orthorhombic Co₃AlCu₃ (Imm2, no. 44) | PET-OMat-S (machine-learned potential) (remark: without LO-TO splitting) | highest phonon wavenumber at q = 0 (without LO–TO splitting) 302 cm-1
La4Ag2PbGa (R-3m), +2.4% uniaxial strain along [11-20] | DFT-r2SCAN | density of states within about 0.2 eV of the Fermi energy 0.964 states/eV per atom | strain energy per atom 1.821 meV/atom | uniaxial stress σ (positive in tension) 0.918 GPa
triclinic C₁₄H₁₄NiO₁₆ (P-1, no. 2) | DFT-r2SCAN | net magnetic moment μ 0.04 μ_B/atom
tetragonal Rb₂Ga₂PbSn (P4mm, no. 99) | DFT-PBEsol (remark: doubtful) | density of states within about 0.2 eV of the Fermi energy 0.426 states/eV per atom
Nb3Te (Pm-3n) | DFT-r2SCAN | calculated band gap 0.00 eV [lab value: band gap 0 eV (A15, a metal, no gap)]
MgCl2, sheet, -0.5% biaxial strain in its plane | DFT-HSE06 | conduction band minimum below the vacuum level 1.69 eV
rhombohedral AgRu (R-3m, no. 166) | AM05 | formation energy per atom 0.56 eV atom⁻¹
orthorhombic Cu₂CdGeSe₄ (Aem2, no. 39) | SevenNet-l3i5 (machine-learned potential) | formation energy per atom -0.33 eV atom⁻¹